DFT results

With r2SCAN, we obtain for GaTaO₄ [Pnc2] a maximum phonon frequency of 869 1/cm, an average phonon frequency ⟨ω⟩ of 385 1/cm, a Debye temperature from the mean lattice vibrational frequency of 738 K, a widest phononic band gap of 0 1/cm, a vibrational energy at 0 K of 71.5 meV/atom and a cV(298 K) of 0.352 J/g·K.

With r2SCAN+rVV10, we obtain for Ca₃Mg₂Cu₂Sb₄ [P-3m1] a maximum phonon frequency of 300 1/cm, an average phonon frequency ⟨ω⟩ of 147 1/cm, a Debye temperature from the mean lattice vibrational frequency of 282 K, a widest phononic band gap of 0 1/cm, a vibrational energy at 0 K of 27.3 meV/atom and a cV(298 K) of 0.334 J/g·K.

Calculations on TiSnS4 [C2/m] with r2SCAN+rVV10 (remark: has imaginary modes; may be too low, without LO-TO splitting) yield a maximum phonon frequency of 381 1/cm.

Calculations on CaMg₂ZnF₈ [Cmmm] with r2SCAN yield a maximum phonon frequency of 598 1/cm, a maximum ωLO(Γ) of 598 1/cm, an average phonon frequency ⟨ω⟩ of 283 1/cm, a Debye temperature from the mean lattice vibrational frequency of 543 K, a widest phononic band gap of 0 1/cm and a vibrational energy at 0 K of 52.7 meV/atom.